| Crystal | Space group | Functional | Elastic tensor component C44 [GPa] | Poisson's ratio (Voigt–Reuss–Hill average) | Speed of sound (longitudinal, polycrystalline) [km s⁻¹] | Polycrystalline transverse sound velocity [km s⁻¹] | Debye temperature (elastic) [K] |
|---|---|---|---|---|---|---|---|
| ordered Mg0.4Zn0.6Se | I-4m2 | PET-MAD-S 1.6 (machine-learned potential) | 31.89 | 0.311 | 4.442 | 2.326 | 268.2 |
| AlCu2BSe4 | I-4 | PET-MAD-S 1.6 (machine-learned potential) | 49.39 | 0.289 | 4.881 | 2.658 | 329.5 |
| Pt3Co2 | I4/mmm | MACE-MPA-0 (machine-learned potential) | 120.2 | 0.315 | 4.804 | 2.495 | 345.0 |
| Cr8N | P4_2/mnm | SevenNet-l3i5 (machine-learned potential) | 72.26 | 0.365 | 6.443 | 2.971 | 442.7 |